DFT results

- FrLi2AgS2 in C2/m: PBEsol (remark: doubtful: the cell and its end members may not have kept one structure) energy of mixing from FrLi3S2 and FrAg3S2 in the P-3m1 structure -21.19 meV/atom